At the rev-vdW-DF2 level, the H-elimination step cyclo[CCH2CH2CHCHCH2CH2CH]* → cyclo[CCCH2CH2CHCHCH2CH2]* + H* on an Ir(100) slab shows a d(C–H) at the transition state for the bond being cleaved of 1.45 Å, a modulus of the imaginary harmonic frequency of the transition structure on a rigid slab of 736 1/cm, a Bader charge on the adsorbate in the transition state (net) of -0.33 e and a ZPVE correction to the forward barrier height of -0.11 eV. According to rev-vdW-DF2, the reaction Rh(MeCp)(chd)* + O* → Rh(cyclo[CH2CHCHCHCHCH])(MeCp)* + OH* on Rh(211) precovered with 7.9 O per nm² (1.78 nm² cell, chd: 1,3-cyclohexadiene) (remark: the layer rearranges into a higher form than its reference, and a lower one may exist) has a d(C–H) at the transition state for the bond being cleaved of 1.29 Å, a d(H–O) at the transition state for the incipient bond of 1.33 Å, a modulus of the imaginary harmonic frequency of the transition structure on a rigid slab of 1179 1/cm, a Bader charge on the adsorbate in the transition state (net) of -0.27 e and a ZPVE correction to the forward barrier height of -0.11 eV.